Calculated properties

NaLi₇F₈ (sodium lithium fluoride) in Fm3̄m
functional: HSE
total magnetic moment per atom: 0.00 Bohr magnetons per atom

magnesium plumbide in Fm3̄m
functional: r²SCAN
bulk elastic modulus: 42 GPa
lab value: bulk modulus 38.6 GPa (Voigt average from measured stiffnesses)

Ba₂SrMoO₆ (barium strontium molybdenum oxide) in P2₁/c
functional: r²SCAN
formation energy per atom: -2.87 eV per atom

NaSi2BO6 in I-4
functional: r²SCAN
formation energy per atom: -2.75 eV per atom

Sr₂(HF₂)F₅ in P3̄m1
functional: HSE
calculated energy band gap: 4.13 eV

Tl₄I₃Br in Im3̄m
functional: r2SCAN+rVV10
formation energy per atom: -0.76 eV per atom

SrAg2SnTe4 in I-42m
functional: r2SCAN+rVV10
total magnetic moment per atom: 0.00 Bohr magnetons per atom

CoRh in Pmmn
functional: GGA-PBEsol
formation energy per atom: 0.07 eV per atom

Re₂BeB₂ (rhenium beryllium boride) in Cmmm
functional: r²SCAN
mass per unit volume: 13.97 g cm⁻³
energy above the convex hull of competing phases: 170 meV atom⁻¹
atomization energy per atom: 6.50 eV per atom
Fermi-level density of states: 0.26 per eV per atom

Mn₂Co₃Ge (manganese cobalt germanide) in P3̄m1
functional: r²SCAN
average volume per atom: 11.5 Å³ per atom

BaCaMn₂Ge₂ (barium calcium manganese germanide) in P4/nmm
functional: r²SCAN
average volume per atom: 24.2 Å³ per atom

Zr₃Se₄S₂ in C2/m
functional: r²SCAN
formation energy per atom: -1.65 eV per atom